r2SCAN predicts that the (110) surface of NiCuAl2 (P4/mmm) (8.2 Å thick) has a density of states within about 0.2 eV of the Fermi level of 0.390 states/eV per atom.
PBE+D3(BJ) predicts that a two-dimensional structure of ordered TiCl1.5Br1.5 (R3) (1L) has a density of states within about 0.2 eV of the Fermi level of 0.744 states/eV per atom, a spin polarisation near the Fermi level of 100 % and a largest spin moment on one atom of 0.772 μB.
r2SCAN predicts that the (11-20) surface of θ-TaN (P-6m2) (10.2 Å thick) has a density of states within about 0.2 eV of the Fermi level of 0.407 states/eV per atom.
PBE+D3(BJ) gives a sheet of ZrMoS4 (Pmmn) (2 layers) a density of states within about 0.2 eV of the Fermi level of 0.601 states/eV per atom.
LDA gives the (0001) surface of hexagonal VSi2 (12.6 Å thick) a density of states within about 0.2 eV of the Fermi level of 0.788 states/eV per atom, a spin polarisation near the Fermi level of -1.64 % and a largest spin moment on one atom of 0.452 μB.
LDA predicts that HfZrSe2Te2 (P2/m) has a density of states within about 0.2 eV of the Fermi level of 0.231 states/eV per atom.
PBE gives a two-dimensional structure of FeS (P4/nmm) (1L) a density of states within about 0.2 eV of the Fermi level of 0.516 states/eV per atom.
LDA predicts that PdTa2S5Se (Cm) (remark: doubtful: the k-mesh, or the interpolation on it, may be too coarse) has a density of states within about 0.2 eV of the Fermi level of 0.141 states/eV per atom.
PBEsol predicts that NiAgIn3 (P3m1) has a density of states within about 0.2 eV of the Fermi level of 0.287 states/eV per atom.
PBEsol predicts that the (111) surface of VPt3 (Pm-3m) (6.8 Å thick) has a density of states within about 0.2 eV of the Fermi level of 1.349 states/eV per atom, a spin polarisation near the Fermi level of 47.86 % and a largest spin moment on one atom of 1.427 μB.
optB88-vdW gives the (11-20) surface of hexagonal MoP (4.9 Å thick) (remark: doubtful) a density of states within about 0.2 eV of the Fermi level of 0.413 states/eV per atom.
r2SCAN predicts that the (100) surface of NbMo5 (P2/m) (8.3 Å thick) has a density of states within about 0.2 eV of the Fermi level of 0.742 states/eV per atom.